formula  symmetry  case  method  remark  result  lab value
In2AlP3  Imm2  on the lattice of In2AlAs3  AM05  -  harmonic average of the effective mass of holes over crystal directions 0.154 mₑ  -
In5AlP5As  P3m1  on the lattice of Ga5AlP5As  DFT-PBEsol  -  harmonic average of the effective mass of holes over crystal directions 0.265 mₑ  -
CdCaPH  R-3m, No. 166  at the lattice parameters of CaZnPH  AM05  doubtful: the gap is so narrow that the bands may be inverted  harmonic average of the effective mass of holes over crystal directions 0.230 mₑ  -
C<sub>6</sub>H<sub>8</sub>B<sub>2</sub>O<sub>4</sub>  P-1, No. 2  -  DFT (LDA)  doubtful  harmonic average of the effective mass of holes over crystal directions 1.769 mₑ  -
Cu<sub>2</sub>Rb<sub>2</sub>STe  Amm2, No. 38  -  EV93  doubtful  harmonic average of the effective mass of holes over crystal directions 0.720 mₑ  -
Nb<sub>2</sub>Ca<sub>3</sub>O<sub>8</sub>  R-3m, No. 166  -  DFT (LDA)  doubtful  harmonic average of the effective mass of holes over crystal directions 1.862 mₑ  -
PtNa<sub>2</sub>C<sub>6</sub>N<sub>6</sub>  P-31m, No. 162  +0.5% (0001) biaxial strain  DFT-r2SCAN  doubtful  harmonic average of the effective mass of holes over crystal directions 3.117 mₑ  -
C<sub>14</sub>H<sub>24</sub>Ge<sub>2</sub>  C2/m, No. 12  -  r2SCAN+D3(BJ)  doubtful  harmonic average of the effective mass of holes over crystal directions 2.684 mₑ  -
HgCdMg<sub>2</sub>SeTe<sub>3</sub>  Pm, No. 6  -  EV93  -  harmonic average of the effective mass of holes over crystal directions 0.422 mₑ  -
SnSe  P2<sub>1</sub>/m, No. 11  -2% axial strain in the [100] direction  SOGGA  -  harmonic average of the effective mass of holes over crystal directions 0.085 mₑ  unstrained SnSe (orthorhombic, Pnma): hole mass 0.15 m_e (density-of-states)
Cs3TeO4F  I4/mcm  -  MVS  doubtful  harmonic average of the effective mass of holes over crystal directions 2.576 mₑ  -
Be2BO3H  R-3c  -3% biaxial strain in the (0001) plane  mTASK  doubtful  harmonic average of the effective mass of holes over crystal directions 1.719 mₑ  -
Ba<sub>3</sub>As<sub>2</sub>O<sub>8</sub>  R-3m, No. 166  -  WC  -  harmonic average of the effective mass of holes over crystal directions 2.304 mₑ  -
Pb2Cd2SnSe5  P-1  at 3 GPa  DFT-r2SCAN  -  harmonic average of the effective mass of holes over crystal directions 0.335 mₑ  -
Al<sub>3</sub>GaBP<sub>5</sub>  R3m, No. 160  -0.5% (10-10) biaxial strain  DFT-r2SCAN  -  harmonic average of the effective mass of holes over crystal directions 0.326 mₑ; elastic strain energy 0.620 meV atom⁻¹; average of the two in-plane principal stresses (tension taken as positive) -1.043 GPa  -
Al<sub>2</sub>TeO<sub>6</sub>  P-31m, No. 162  -  DFT-r2SCAN  -  harmonic average of the effective mass of holes over crystal directions 0.978 mₑ  -
SnAl<sub>2</sub>ZnN<sub>4</sub>  Pm, No. 6  -  DFT-PBEsol  -  harmonic average of the effective mass of holes over crystal directions 0.493 mₑ  -
ordered Cs<sub>0.5</sub>Na<sub>1.5</sub>S  P-4m2, No. 115  -  DFT-r2SCAN  -  harmonic average of the effective mass of holes over crystal directions 1.651 mₑ  -
MnNa<sub>2</sub>F<sub>6</sub>  P-31m, No. 162  -  vdW-DF-C09  doubtful  harmonic average of the effective mass of holes over crystal directions 6.438 mₑ  -
MgHg2ZnTe4  P-4m2  -1% uniaxial strain along [001]  DFT-r2SCAN  -  harmonic average of the effective mass of holes over crystal directions 0.164 mₑ; elastic strain energy 0.270 meV atom⁻¹; σ (uniaxial, tension positive) -0.258 GPa  -
K4Na2PBi  P-6m2  -  mTASK  -  harmonic average of the effective mass of holes over crystal directions 0.919 mₑ  -
Ge<sub>2</sub>N<sub>2</sub>O  Cmc2<sub>1</sub>, No. 36  +2.25% [100]/[010] shear strain  DFT-r2SCAN  -  harmonic average of the effective mass of holes over crystal directions 1.405 mₑ; elastic strain energy 0.952 meV atom⁻¹; shear stress component 1.029 GPa  -
FeLa<sub>2</sub>LiO<sub>6</sub>  R-3, No. 148  -1% (11-20) biaxial strain  DFT-PBEsol  not the ground state; doubtful  harmonic average of the effective mass of holes over crystal directions 1.183 mₑ  -
tetragonal CHN  I4mm  at 4 GPa  MGGAC  doubtful  harmonic average of the effective mass of holes over crystal directions 2.046 mₑ  -
NbCsRb<sub>2</sub>O<sub>4</sub>  I-42m, No. 121  +1.5% [001]/[100] shear strain  DFT-PBEsol  doubtful  harmonic average of the effective mass of holes over crystal directions 2.882 mₑ  -
IrSbTe  P2<sub>1</sub>3, No. 198  +2% biaxial strain in (111), no Poisson relaxation  TM  -  harmonic average of the effective mass of holes over crystal directions 0.279 mₑ  -
C<sub>2</sub>H<sub>4</sub>N<sub>2</sub>Se<sub>2</sub>  P2<sub>1</sub>/c, No. 14  at the lattice parameters of C<sub>2</sub>H<sub>4</sub>N<sub>2</sub>S<sub>2</sub>  rVV10  doubtful  harmonic average of the effective mass of holes over crystal directions 1.803 mₑ  -
InIrZrMg  F-43m, No. 216  -  DFT-PBEsol  -  harmonic average of the effective mass of holes over crystal directions 0.562 mₑ; VRH shear modulus G 52.61 GPa; Young's modulus (Voigt–Reuss–Hill average) 140.5 GPa; stiffness matrix element C11 169.0 GPa; stiffness matrix element C12 128.4 GPa  -
CO  Pnma, No. 62  external pressure of 1 GPa  mBJ  doubtful  harmonic average of the effective mass of holes over crystal directions 6.668 mₑ  -
β-GaS  -  -0.75% axial strain in the [11-20] direction  rev-vdW-DF2  -  harmonic average of the effective mass of holes over crystal directions 0.384 mₑ; elastic strain energy 0.458 meV atom⁻¹; σ (uniaxial, tension positive) -0.796 GPa  -
moganite (SiO2)  C2/c  -1.6% biaxial strain in the (010) plane  DFT-PBEsol  doubtful  harmonic average of the effective mass of holes over crystal directions 3.096 mₑ  -
La2WO6  Pmn21  -2.25% biaxial strain in the (001) plane, other dimensions held  optB88-vdW  -  harmonic average of the effective mass of holes over crystal directions 2.573 mₑ; elastic strain energy 14.08 meV atom⁻¹; average of the two in-plane principal stresses (tension taken as positive) -6.763 GPa  -